Computed values

r²SCAN on HSE06 geometries run on alpha-GaN, complex formed by Fe substituting for Ga and S substituting for N, charge +1, spin 5/2, about C3v symmetry, nucleus: Ga with 4 N at 1.94 to 1.96 Å, 3.23 Å from the atom with the most spin, mean of 6 alike (remark: the isotropic part lacks core polarization; in a test radical the isotropic part was over 25% off the all-electron value) finished: isotropic hyperfine parameter a(⁶⁹Ga) = 8.77 MHz, dipolar hyperfine coupling T(⁶⁹Ga) (A∥ = A_iso + 2T) = 1.20 MHz